β-Si3N4 [P63/m], interstitial O, net spin 1 μB at charge +1 and 0 μB at charge 0, in a metastable form at charge 0 by HISS (remark: such values missed their lab check) -> Franck–Condon relaxation energy in charge state +1 after a vertical transition from charge state 0 1.11 eV, Huang–Rhys factor in charge state +1, starting from the geometry of charge state 0 15, effective phonon energy at charge +1, +1/0 configuration coordinate 65 meV, Franck–Condon relaxation energy in charge state 0 after a vertical transition from charge state +1 1.24 eV, Huang–Rhys factor in charge state 0, starting from the geometry of charge state +1 16, effective phonon energy at charge 0, +1/0 configuration coordinate 70 meV
α-Al₂O₃, ruthenium atom occupying an aluminum lattice site (Ru_Al), net spin 1 μB at charge -2 and 2 μB at charge -3, in a metastable form at charge -2 by HSE06 hybrid DFT (remark: one charge is never the lowest (negative U); such values missed their lab check) -> Franck–Condon relaxation energy in charge state -2 after a vertical transition from charge state -3 1.84 eV, Huang–Rhys factor in charge state -2, starting from the geometry of charge state -3 52, effective phonon energy at charge -2, -2/-3 configuration coordinate 30 meV, Franck–Condon relaxation energy in charge state -3 after a vertical transition from charge state -2 1.91 eV, Huang–Rhys factor in charge state -3, starting from the geometry of charge state -2 57, effective phonon energy at charge -3, -2/-3 configuration coordinate 28 meV
InGaZnO4 [P2/m], W on Ga's site, with its cations ordered, net spin 0 μB at charge +3 and 1 μB at charge +2 by HSE06 hybrid DFT (remark: such values missed their lab check) -> Franck–Condon relaxation energy in charge state +3 after a vertical transition from charge state +2 1.07 eV, Huang–Rhys factor in charge state +3, starting from the geometry of charge state +2 27, effective phonon energy at charge +3, +3/+2 configuration coordinate 35 meV, effective phonon energy at charge +2, +3/+2 configuration coordinate 34 meV, full width at half maximum of the emission band at 0 K for hole capture at charge +2 0.49 eV
diamond cubic Si [Fd-3m], interstitial As, net spin 1 μB at charge 0 and 0 μB at charge -1 by HISS (remark: such values missed their lab check) -> Franck–Condon relaxation energy in charge state 0 after a vertical transition from charge state -1 0.16 eV, Franck–Condon relaxation energy in charge state -1 after a vertical transition from charge state 0 0.12 eV
low quartz (SiO₂), palladium atom occupying a silicon lattice site (Pd_Si), net spin 0 μB at charge -2 and 1 μB at charge -3 by r2SCAN meta-GGA (remark: a lower electronic state was found; an unsure charge correction; one charge would lose its carrier to a band; a lower state was found; from an extrapolated curve; such values missed their lab check) -> Franck–Condon relaxation energy in charge state -3 after a vertical transition from charge state -2 1.69 eV
Ga1 N1, fluorine atom occupying a nitrogen lattice site (F_N), net spin 0 μB at charge +2 and 1 μB at charge +1 by r2SCAN meta-GGA (remark: one charge is never the lowest (negative U); from an extrapolated curve; such values missed their lab check) -> Franck–Condon relaxation energy in charge state +1 after a vertical transition from charge state +2 0.89 eV
zinc-blende Si₀.₅Ge₀.₅, gallium-vacancy pair (Ga_Si–V_Si), an ordered alloy, net spin 0 μB at charge +1 and 1 μB at charge 0 by HSE06 hybrid DFT (remark: the same atoms are lower as another defect; such values missed their lab check) -> Franck–Condon relaxation energy in charge state +1 after a vertical transition from charge state 0 0.10 eV, Huang–Rhys factor in charge state +1, starting from the geometry of charge state 0 10, effective phonon energy at charge +1, +1/0 configuration coordinate 10 meV, Franck–Condon relaxation energy in charge state 0 after a vertical transition from charge state +1 0.13 eV, Huang–Rhys factor in charge state 0, starting from the geometry of charge state +1 11, effective phonon energy at charge 0, +1/0 configuration coordinate 12 meV
Al1 N1, carbon in an interstitial position (Cᵢ), net spin 1 μB at charge +1 and 2 μB at charge 0 by r2SCAN meta-GGA (remark: the spin is unsure; such values missed their lab check) -> Franck–Condon relaxation energy in charge state +1 after a vertical transition from charge state 0 1.06 eV, Huang–Rhys factor in charge state +1, starting from the geometry of charge state 0 18, effective phonon energy at charge +1, +1/0 configuration coordinate 54 meV, Franck–Condon relaxation energy in charge state 0 after a vertical transition from charge state +1 0.98 eV, Huang–Rhys factor in charge state 0, starting from the geometry of charge state +1 15, effective phonon energy at charge 0, +1/0 configuration coordinate 59 meV
β-Ga₂O₃, vacancy-hydrogen pair (V_O–Hᵢ), on the O site with 3 Ga neighbours at a mean 1.91 Å, net spin 0 μB at charge +3 and 1 μB at charge +2, in a metastable form at charge +3 by HSE06 hybrid DFT (remark: it has rearranged away from the named sites; one charge is never the lowest (negative U); the pair isn't bound at some charges; such values missed their lab check) -> Franck–Condon relaxation energy in charge state +3 after a vertical transition from charge state +2 1.83 eV
As1 Ga1, iridium in an interstitial position (Irᵢ), net spin 1 μB at charge 0 and 0 μB at charge -1 by DD-r²SCAN (remark: such values missed their lab check) -> Franck–Condon relaxation energy in charge state 0 after a vertical transition from charge state -1 0.19 eV, Huang–Rhys factor in charge state 0, starting from the geometry of charge state -1 19, effective phonon energy at charge 0, 0/-1 configuration coordinate 9 meV, Franck–Condon relaxation energy in charge state -1 after a vertical transition from charge state 0 0.29 eV, Huang–Rhys factor in charge state -1, starting from the geometry of charge state 0 25, effective phonon energy at charge -1, 0/-1 configuration coordinate 11 meV
monoclinic HfO₂ [P2₁/c, no. 14], indium-vacancy pair (In_Hf–V_O), on the O site with 3 Hf neighbours at a mean 2.08 Å, net spin 0 μB at charge -1 and 1 μB at charge -2 by HSE06 hybrid DFT (remark: from an extrapolated curve; such values missed their lab check) -> Franck–Condon relaxation energy in charge state -2 after a vertical transition from charge state -1 0.79 eV, Huang–Rhys factor in charge state -2, starting from the geometry of charge state -1 21
Ga1 P1, oxygen-zinc pair (O_P–Zn_Ga), net spin 0 μB at charge 0 and 1 μB at charge -1 by HISS (remark: one charge is never the lowest (negative U); from an extrapolated curve; such values missed their lab check) -> Franck–Condon relaxation energy in charge state -1 after a vertical transition from charge state 0 0.24 eV
C [Fd3̄m, no. 227], osmium at a substitutional site (Os_C), net spin 1 μB at charge +1 and 0 μB at charge 0 by HISS (remark: such values missed their lab check) -> Franck–Condon relaxation energy in charge state +1 after a vertical transition from charge state 0 0.04 eV, Huang–Rhys factor in charge state +1, starting from the geometry of charge state 0 0.45, effective phonon energy at charge +1, +1/0 configuration coordinate 96 meV, Franck–Condon relaxation energy in charge state 0 after a vertical transition from charge state +1 0.05 eV, Huang–Rhys factor in charge state 0, starting from the geometry of charge state +1 0.47, effective phonon energy at charge 0, +1/0 configuration coordinate 101 meV
HfSiO4 [I41/amd], P on Si's site, net spin 0 μB at charge +1 and 1 μB at charge 0 by DD-r²SCAN (remark: one charge is never the lowest (negative U); such values missed their lab check) -> Franck–Condon relaxation energy in charge state +1 after a vertical transition from charge state 0 3.31 eV, Huang–Rhys factor in charge state +1, starting from the geometry of charge state 0 67, effective phonon energy at charge +1, +1/0 configuration coordinate 47 meV, effective phonon energy at charge 0, +1/0 configuration coordinate 48 meV, full width at half maximum of the emission band at 0 K for hole capture at charge 0 0.88 eV
4H-SiC [P63mc], vacancy of C next to a vacancy of C, on the quasi-cubic site of C and the quasi-cubic site of C, net spin 1 μB at charge +1 and 0 μB at charge 0 by DD-r²SCAN (remark: such values missed their lab check) -> Franck–Condon relaxation energy in charge state +1 after a vertical transition from charge state 0 0.50 eV, Huang–Rhys factor in charge state +1, starting from the geometry of charge state 0 9.9, effective phonon energy at charge +1, +1/0 configuration coordinate 45 meV, Franck–Condon relaxation energy in charge state 0 after a vertical transition from charge state +1 0.54 eV, Huang–Rhys factor in charge state 0, starting from the geometry of charge state +1 9.7, effective phonon energy at charge 0, +1/0 configuration coordinate 51 meV
Ge, gallium–vacancy pair (Ga_Ge–V_Ge), net spin 1 μB at charge -2 and 0 μB at charge -3 by HSE06 hybrid DFT (remark: less sure for a partly filled level; depends on the cell's size; such values missed their lab check) -> Franck–Condon relaxation energy in charge state -2 after a vertical transition from charge state -3 0.04 eV, Huang–Rhys factor in charge state -2, starting from the geometry of charge state -3 3.9, effective phonon energy at charge -2, -2/-3 configuration coordinate 11 meV, Franck–Condon relaxation energy in charge state -3 after a vertical transition from charge state -2 0.05 eV, Huang–Rhys factor in charge state -3, starting from the geometry of charge state -2 4.4, effective phonon energy at charge -3, -2/-3 configuration coordinate 12 meV
bixbyite In₂O₃ [Ia3̄, no. 206], vacancy-hydrogen pair (V_O–Hᵢ), net spin 1 μB at charge +2 and 0 μB at charge +1, in a metastable form at charge +1 by r2SCAN meta-GGA (remark: one charge is never the lowest (negative U); the pair isn't bound at some charges; from an extrapolated curve; such values missed their lab check) -> Franck–Condon relaxation energy in charge state +1 after a vertical transition from charge state +2 0.29 eV, Huang–Rhys factor in charge state +1, starting from the geometry of charge state +2 9.3